Simulation summary

When the carbon–tantalum complex (C_O–Ta_Hf) in monoclinic HfO2 (charge -1, on the O site with 4 Hf at 2.14 to 2.25 Å) is calculated with r2SCAN meta-GGA, the net Bader charge of one oxygen atom located 4.3 Å from the centre of the defect is -1.30 e, the net Bader charge of one oxygen atom located 4.7 Å from the centre of the defect is -1.30 e and the net Bader charge of one oxygen atom located 5.0 Å from the centre of the defect is -1.30 e.